At the LAK on r2SCAN geometries level, an O atom (bonded to 1 In, 1 Ga and 2 Zn at 1.91 to 2.26 Å) in amorphous form of InGaZnO$_{4}$ (quenched structure 2, no defects) (remark: such values missed their lab check; a learned potential made the glass) shows a C_Q (e²qQ/h) of ¹⁷O of -2.28 MHz. At the r²SCAN level, an O atom (bonded to 4 In; 3.39 Å from the defect) at interstitial H (charge -1; as a hydroxyl; nearest metals In at 2.6 Å, In at 2.6 Å, In at 2.6 Å, In at 2.8 Å and In at 3.1 Å) in amorphous In-Ga oxide (In:Ga = 3:1) (remark: such values missed their lab check; a learned potential made the glass; it may ionize in a larger cell; metals trap two of the electrons, and in HSE06 such forms are almost never as stable as charge +1; includes a lasting rearrangement of the glass) shows a C_Q (e²qQ/h) of ¹⁷O of -3.58 MHz and an electric-field-gradient (EFG) asymmetry η of 0.52. According to LAK on r2SCAN geometries, an O atom (neighbours Zn at 2.01 Å (which has 4 O), In at 2.11 Å (5 O), In at 2.17 Å (7 O), In at 2.30 Å (6 O); 2.51 Å from the defect) at an O vacancy (charge +2; the missing O was bonded to 2 In and 1 Zn; nearest metals Zn at 2.0 Å, In at 2.4 Å, In at 2.5 Å, In at 3.4 Å and In at 3.5 Å) in amorphous phase of In-Ga-Zn-O with 5:1:3 cation stoichiometry (remark: such values missed their lab check; a learned potential made the glass; the sign means little, as η is near 1) has a C_Q (e²qQ/h) of ¹⁷O of 2.01 MHz and an electric-field-gradient (EFG) asymmetry η of 0.87. At the LAK on r2SCAN geometries level, an O atom (bonded to 4 In at 2.10 to 2.33 Å) in amorphous In2O3 (defect-free, quenched sample 3) (remark: such values missed their lab check; a learned potential made the glass) shows a C_Q (e²qQ/h) of ¹⁷O of 2.36 MHz. At the r²SCAN level, an O atom (bonded to 3 Ga; 2.95 Å from the defect) at interstitial H (charge +1; as a hydroxyl; nearest metals Zn at 2.4 Å, Ga at 2.5 Å, Zn at 2.6 Å, Zn at 2.8 Å and Zn at 2.9 Å) in amorphous phase of In-Ga-Zn-O with 1:3:6 cation stoichiometry (remark: such values missed their lab check; a learned potential made the glass) shows a C_Q (e²qQ/h) of ¹⁷O of 5.53 MHz and an electric-field-gradient (EFG) asymmetry η of 0.24. According to HSE06 on r2SCAN geometries, an O atom (bonded to 2 In and 1 Zn; to 3 In and 1 Zn without the defect; 3.04 Å from the defect) at an O vacancy holding one H (charge +1; as H on metal; the missing O was bonded to 1 In and 2 Zn; nearest metals Zn at 2.0 Å, Zn at 2.2 Å, In at 2.5 Å, Zn at 3.0 Å and In at 3.1 Å) in amorphous In-Ga-Zn oxide (In:Ga:Zn = 2:1:3) (remark: such values missed their lab check; a learned potential made the glass) has a C_Q (e²qQ/h) of ¹⁷O of 5.80 MHz. According to HSE06 on r2SCAN geometries, an O atom (neighbours Zn at 2.03 Å (which has 4 O), Zn at 2.07 Å (4 O), In at 2.10 Å (5 O), In at 2.18 Å (6 O); 2.52 Å from the defect) at an O vacancy holding one H (charge -1; as H on metal; the missing O was bonded to 2 In and 1 Zn; nearest metals In at 1.9 Å, Zn at 2.1 Å, In at 2.2 Å, In at 3.2 Å and Zn at 3.6 Å) in amorphous In-Zn oxide (In:Zn = 1:1) (remark: such values missed their lab check; a learned potential made the glass; the structure isn't a minimum in HSE06; it may ionize in a larger cell; metals trap two of the electrons, and in HSE06 such forms are almost never as stable as charge +1) has a C_Q (e²qQ/h) of ¹⁷O of 3.49 MHz and an electric-field-gradient (EFG) asymmetry η of 0.15. At the LAK on r2SCAN geometries level, an O atom (bonded to 1 In, 2 Ga and 1 Zn; 3.94 Å from the defect) at interstitial H (charge -1; as a hydroxyl; nearest metals Zn at 2.5 Å, Zn at 2.5 Å, Zn at 2.5 Å, Ga at 3.2 Å and Ga at 3.2 Å) in amorphous phase of In-Ga-Zn-O with 1:2:1 cation stoichiometry (remark: such values missed their lab check; a learned potential made the glass; metals trap two of the electrons, and in HSE06 such forms are almost never as stable as charge +1; includes a lasting rearrangement of the glass) shows a C_Q (e²qQ/h) of ¹⁷O of 2.45 MHz.